Simulation summary

DFT-r2SCAN predicts that the Mn-Pd-Au compound Mn2Pd5Au5 in C2/m, no. 12 (remark: metallic, and in good metals electrons carry most of the heat) has a bulk over shear modulus of 3.23, a longitudinal sound speed of 3.99 km/s, a transverse sound speed of 1.86 km/s, a mean sound speed of 2.10 km/s, a Debye temperature of 248 K and a minimum lattice thermal conductivity of 0.68 W/(m K). DFT-r2SCAN gives the Zr-Ir-In compound ZrIr2In7 in I4/mmm, no. 139 a unscreened plasma energy of free electrons of 4.47 eV, a least unscreened plasma energy over polarisations of 3.37 eV, a lowest plasmon of 13.17 eV, a sunlight absorbed by an opaque piece of 42 %, a daylight through a 10 nm film of 25 % and a width of hyperbolic range of 0.00 eV. r²SCAN+rVV10 predicts that Ca6Sb3P in P21/c, no. 14 has a field gradient Vzz (P) of 1.70 ×10²¹ V/m² and a field gradient's asymmetry (P) of 0.98. DFT-r2SCAN predicts that the W-Ni-Pt compound WNi4Pt5 in P4/mmm, no. 123 has a largest spin moment within a sphere of 0.98 μB.